First-principles data

hexagonal-diamond Ge (P6_3/mmc), bismuth substitutional, 1 out of 48
functional: WC
remark: doubtful: it includes the strain energy of another functional's geometry
energy of substitution: 1.0 eV

CuFr5O2Po (P4/mmm), antimony incorporated on the polonium sublattice, 1 out of 4
functional: r2SCAN meta-GGA
energy of substitution: 2.1 eV

CrMnF5 (C2/c), gallium incorporated on the manganese sublattice, 1 out of 4
functional: DFT (PBEsol)
energy of substitution: 0.7 eV

stannite-type HgCu2GeS4, bismuth incorporated on the copper sublattice, 1 out of 8
functional: PBEsol+D3(BJ)
remark: doubtful: it includes the strain energy of another functional's geometry
energy of substitution: 2.8 eV

Nb2BaO6 (Pbam), germanium incorporated on the oxygen sublattice (site 2 of 3), 1 out of 24
functional: DFT (PBEsol)
energy of substitution: 7.7 eV

InZr2Mg (P4/mmm), zinc incorporated on the indium sublattice, 1 out of 8
functional: MACE-MPA-0 (machine-learned potential)
energy of substitution: 0.5 eV

Rh4SiP (R-3m), carbon incorporated on the phosphorus sublattice, 1 out of 4
functional: PET-OMat-S (machine-learned potential)
energy of substitution: 4.1 eV

SnGe2 (I-4m2), Al substituting for Ge (next to 4 Sn), 1 in 20
functional: HSE06 hybrid DFT
energy of substitution: 0.6 eV

SnLi2GeS4 (Cm), silicon incorporated on the germanium sublattice, 1 out of 4
functional: MACE-MPA-0 (machine-learned potential)
energy of substitution: -1.0 eV

MnFrCl3 (P6_3/mmc), bismuth incorporated on the manganese sublattice, 1 out of 6
functional: DFT (PBEsol)
energy of substitution: 1.8 eV

Hg2CdSSe2 (Cm), tellurium incorporated on the sulfur sublattice, 1 out of 6
functional: SG4
remark: doubtful: it includes the strain energy of another functional's geometry
energy of substitution: 0.4 eV

W2C (P-31m), Mo substituting for W, 1 in 18
functional: HSE06 hybrid DFT
energy of substitution: -0.2 eV

Zr3Al2O (P4132), Cl substituting for O, 1 in 4
functional: DFT (PBEsol)
energy of substitution: 3.8 eV

YZr3N4 (Pm-3m), Hf substituting for Zr, 1 in 12
functional: r2SCAN meta-GGA
energy of substitution: 0.1 eV

SrB2PtO6 (R-3), aluminum incorporated on the boron sublattice, 1 out of 8
functional: DFT (PBEsol)
energy of substitution: -0.3 eV

RuLa2Ca2 (P2/m), nickel incorporated on the ruthenium sublattice, 1 out of 6
functional: DFT (PBEsol)
energy of substitution: 0.1 eV

Al5CoSc (P4/mmm), iron incorporated on the cobalt sublattice, 1 out of 4
functional: HSE06 hybrid DFT
energy of substitution: 1.4 eV

BaAl2O4 (P6322), Sc substituting for Al, 1 in 12
functional: DFT-LDA
remark: doubtful: it includes the strain energy of another functional's geometry
energy of substitution: -0.2 eV

Sc3SiC (Pm-3m), aluminum incorporated on the silicon sublattice, 1 out of 7
functional: DFT (PBEsol)
energy of substitution: 0.5 eV

Ni4PdTi (F-43m), iron incorporated on the palladium sublattice, 1 out of 4
functional: AM05
remark: doubtful: it includes the strain energy of another functional's geometry
energy of substitution: 0.9 eV

ordered HfSe1.5Te0.5 (P3m1), antimony incorporated on the tellurium sublattice (site 1 of 2), 1 out of 8
functional: optB88-vdW
remark: doubtful: it includes the strain energy of another functional's geometry
energy of substitution: 1.3 eV

SiTe, aluminum incorporated on the silicon sublattice in a sheet, 1 out of 18
functional: HSE06 hybrid DFT
remark: doubtful: it includes the strain energy of another functional's geometry
energy of substitution: -0.6 eV

Ni2SiO4 (Fd-3m), iron incorporated on the nickel sublattice, 1 out of 8
functional: BLYP
remark: doubtful: it includes the strain energy of another functional's geometry
energy of substitution: -0.7 eV

V3Co (Pm-3n), Ru substituting for V, 1 in 24
functional: SevenNet-l3i5 (machine-learned potential)
energy of substitution: -0.2 eV

AlGa3In4N8 (Cmm2), lead incorporated on the indium sublattice (site 3 of 3), 1 out of 8
functional: r2SCAN meta-GGA
energy of substitution: 2.4 eV

Ga2Se3 (I4_1md), antimony incorporated on the selenium sublattice (3-fold site), 1 out of 24
functional: r2SCAN meta-GGA
energy of substitution: 2.1 eV

Hg3CdSe3Te (R3m), bismuth incorporated on the mercury sublattice, 1 out of 12
functional: PET-OMat-S (machine-learned potential)
energy of substitution: 0.2 eV

SnAl2Ag9 (P4/mmm), gallium incorporated on the aluminum sublattice, 1 out of 4
functional: DFT (PBEsol)
energy of substitution: 0.2 eV

AlB2-type ScB2, tungsten incorporated on the scandium sublattice, 1 out of 8
functional: r2SCAN meta-GGA
energy of substitution: 0.4 eV

Fe3Al4 (I4/mmm), Zn substituting for Fe (9-fold site), 1 in 15
functional: MACE-MPA-0 (machine-learned potential)
energy of substitution: 0.6 eV

Zr5Mo (P4/mmm), Ta substituting for Zr (next to 4 Mo and 9 Zr), 1 in 20
functional: DFT (PBEsol)
energy of substitution: -0.1 eV

CuRh2Si (Fm-3m), nickel incorporated on the copper sublattice, 1 out of 8
functional: r2SCAN+rVV10
energy of substitution: 0.3 eV